r²SCAN gives tetragonal Ni₉GeAs₂ [P4/mmm] a plasma frequency of 3.13 eV, a √⟨v_F²⟩ of 2.43 ×10⁵ m/s, a resistivity–mean free path product (ρλ) of 13.4 ×10⁻¹⁶ Ω m², a smallest principal plasma frequency of 2.63 eV, a largest principal plasma frequency of 3.35 eV and an electrical resistivity times electron mean free path (ρ·λ) for transport along the best axis of 11.4 ×10⁻¹⁶ Ω m².
r²SCAN predicts that Sc4MgRhIr2 [R-3m] has a plasma frequency of 3.58 eV, a √⟨v_F²⟩ of 5.31 ×10⁵ m/s, a resistivity–mean free path product (ρλ) of 20.8 ×10⁻¹⁶ Ω m², a smallest principal plasma frequency of 3.30 eV, a largest principal plasma frequency of 3.71 eV and an electrical resistivity times electron mean free path (ρ·λ) for transport along the best axis of 19.8 ×10⁻¹⁶ Ω m².
r2SCAN+rVV10 predicts that tetragonal Ba₄LaS₅ (barium lanthanum sulfide) [I4/m] has a plasma frequency of 2.47 eV, a √⟨v_F²⟩ of 5.24 ×10⁵ m/s, a resistivity–mean free path product (ρλ) of 43.1 ×10⁻¹⁶ Ω m², a smallest principal plasma frequency of 2.35 eV, a largest principal plasma frequency of 2.69 eV and an electrical resistivity times electron mean free path (ρ·λ) for transport along the best axis of 36.8 ×10⁻¹⁶ Ω m².
r²SCAN gives Y2Pd2Ga [Immm] a plasma frequency of 4.08 eV, a √⟨v_F²⟩ of 4.96 ×10⁵ m/s, a resistivity–mean free path product (ρλ) of 16.1 ×10⁻¹⁶ Ω m², a smallest principal plasma frequency of 2.55 eV, a largest principal plasma frequency of 5.25 eV and an electrical resistivity times electron mean free path (ρ·λ) for transport along the best axis of 11.2 ×10⁻¹⁶ Ω m².
r²SCAN predicts that orthorhombic intermetallic Hf₄NbRh₃ [Pmmm] has a plasma frequency of 4.32 eV, a √⟨v_F²⟩ of 4.78 ×10⁵ m/s, a resistivity–mean free path product (ρλ) of 13.3 ×10⁻¹⁶ Ω m², a smallest principal plasma frequency of 2.98 eV, a largest principal plasma frequency of 5.56 eV and an electrical resistivity times electron mean free path (ρ·λ) for transport along the best axis of 7.94 ×10⁻¹⁶ Ω m².
r²SCAN predicts that monoclinic TiTa₂NbC₄ (titanium tantalum niobium carbide) [P2/m] has a plasma frequency of 6.57 eV, a √⟨v_F²⟩ of 7.70 ×10⁵ m/s, a resistivity–mean free path product (ρλ) of 9.06 ×10⁻¹⁶ Ω m², a smallest principal plasma frequency of 6.35 eV, a largest principal plasma frequency of 6.73 eV and an electrical resistivity times electron mean free path (ρ·λ) for transport along the best axis of 8.73 ×10⁻¹⁶ Ω m².
r²SCAN predicts that tetragonal Zr₅B₂Te [I4/mcm] has a plasma frequency of 2.60 eV, a √⟨v_F²⟩ of 2.49 ×10⁵ m/s, a resistivity–mean free path product (ρλ) of 19.6 ×10⁻¹⁶ Ω m², a smallest principal plasma frequency of 2.49 eV, a largest principal plasma frequency of 2.81 eV and an electrical resistivity times electron mean free path (ρ·λ) for transport along the best axis of 16.8 ×10⁻¹⁶ Ω m².
r2SCAN+rVV10 predicts that hexagonal VMoS₄ (vanadium molybdenum sulfide) [P6̄m2] has a plasma frequency of 0.58 eV, a √⟨v_F²⟩ of 1.32 ×10⁵ m/s, a resistivity–mean free path product (ρλ) of 227 ×10⁻¹⁶ Ω m², a smallest principal plasma frequency of 0.28 eV, a largest principal plasma frequency of 0.68 eV and an electrical resistivity times electron mean free path (ρ·λ) for transport along the best axis of 162 ×10⁻¹⁶ Ω m².